1. α-cristobalite SiO2(101) with 4.9 single silanols per nm², reaction O-H* + TiBr4 → O-TiBr3* + HBr (first ligand exchange), 1.63 nm² cell: HSE06-D3(BJ)//r2SCAN+rVV10 calculated energy gap of the unreacted thin slab including surface states 7.75 eV, slab HOMO energy vs. vacuum before reaction -9.19 eV, pre-reaction slab LUMO (vs. vacuum) -1.44 eV, calculated thin-slab Eg including surface states after reaction and desorption of any gaseous byproduct 4.42 eV, energy of the slab's highest occupied state with respect to vacuum after reaction and desorption of any gaseous byproduct -8.35 eV, slab LUMO energy relative to vacuum after the reaction step (any gaseous product removed) -3.93 eV
2. otherwise H-covered Si(110), reaction AsH2* + H* → AsH* + H2(g) (elimination from an adsorbed fragment; the group's H leaves with the other site's H) at two bonded surface atoms (Si-AsH2 and Si-H), 1.25 nm² cell: HSE06-D3(BJ)//r2SCAN+rVV10 (remark: its k-points omit Γ, so the gap may be too wide) calculated energy gap of the unreacted thin slab including surface states 2.49 eV, slab HOMO energy vs. vacuum before reaction -5.52 eV, pre-reaction slab LUMO (vs. vacuum) -3.04 eV, calculated band gap Eg of the thin slab with surface states at the transition-state geometry 1.52 eV